First-principles data

AuNiPdSn (P3m1), -1% biaxial strain in the (11-20) plane by PBEsol => strain energy per atom 0.956 meV atom⁻¹, average in-plane stress (σ_xx + σ_yy)/2 (tensile > 0) -0.951 GPa